LAK on r2SCAN geometries predicts that a Zn atom (bonded to 5 O; to 4 O without the defect; 3.83 Å from the defect) at an O vacancy holding one H (charge -1; as H on metal; the missing O was bonded to 4 Zn; nearest metals Zn at 1.8 Å, Zn at 1.8 Å, Zn at 2.2 Å, Zn at 2.7 Å and Zn at 3.3 Å) in gallium zinc oxide (amorphous, 1 Ga per 5 Zn) (remark: such values missed their lab check; a learned potential made the glass; metals trap two of the electrons, and in HSE06 such forms are almost never as stable as charge +1) has a ⁶⁷Zn quadrupolar coupling constant C_Q of 21.7 MHz.
HSE06 on r2SCAN geometries gives a Zn atom (bonded to 5 O; 2.89 Å from the defect) at interstitial H (charge -1; as H on metal; nearest metals Zn at 1.6 Å, In at 1.9 Å, Zn at 2.9 Å, In at 3.1 Å and Ga at 3.2 Å) in amorphous InGaZnO4 (cooled at 270 K/ps) (remark: such values missed their lab check; a learned potential made the glass; usually not the lowest form at this charge) a ⁶⁷Zn quadrupolar coupling constant C_Q of 16.1 MHz.